Simulation summary

monoclinic HgCu2SiS3Se (0 1 0) in Cm, 7.8-Å-thick slab by r²SCAN → surface formation energy 0.5 J/m^2
triclinic Pd2NiCo3Fe2 in P-1 by HISS → computed bandgap energy 0.0 eV
Nb5Ge2Sb in Fmmm, Cd substituting for Sb, 1 in 4 by PBEsol → N(E) within ~0.4 eV of E_F 0.502 states/eV per atom
trigonal ZnHg2Cd3S6 in P3m1 by DD-r²SCANH → computed max. energy gap near E_F 1.551 eV, computed gap between the highest occupied and lowest unoccupied levels 1.551 eV